DFT results

When a Si dangling bond (backed by two Si and one O) near the interface of SiO2 on Si(001) under 1.5% biaxial compression (0.7 Å into the Si from interface 2, total charge 0, reaction: Si• + H2 → Si-H + H) is calculated with RPBE (remark: one path at one site in one model; the released atom ends up bonded, not free; the same calculation in HSE06 missed its lab check), the energy change from the isolated neutral dangling bond and gaseous H$_{2}$ to the initial state is 0.89 eV, the energy at the top of the minimum-energy path relative to the unreacted neutral dangling bond and isolated H$_{2}$ is 1.20 eV and the energy change from the isolated neutral dangling bond and gaseous H$_{2}$ to the final state is 0.86 eV.
When a Si dangling bond (backed by three Si, a centre of the Pb family) near the interface of HfO2/SiO2 on Si(110) (0.6 Å into the Si from interface 4, the lower (110) face of Si against SiO2, total charge 0, reaction: Si• + H2 → Si-H + H) is calculated with HISS (remark: one path at one site in one model; the released atom ends up bonded, not free; the same calculation in HSE06 missed its lab check), the energy change from the isolated neutral dangling bond and gaseous H$_{2}$ to the initial state is 0.03 eV, the energy at the top of the minimum-energy path relative to the unreacted neutral dangling bond and isolated H$_{2}$ is 1.17 eV and the energy change from the isolated neutral dangling bond and gaseous H$_{2}$ to the final state is -0.03 eV.